Computed values

| Crystal | Symmetry | System | Theory | Result |
|---|---|---|---|---|
| InIrPdCa2 | Pmmn | Pmmn order with 100% unlike pairs | r²SCAN | DOS within ~0.4 eV of EF 0.435 states/eV per atom; relative energy vs. the Pmmn ordering with 0% heteroatomic pairs 18.81 meV atom⁻¹ |
| Cd2AgMgTe4 | Ama2 | on the lattice of MgAgZn2Te4 | GGA-PBEsol | DOS within ~0.4 eV of EF 0.391 states/eV per atom |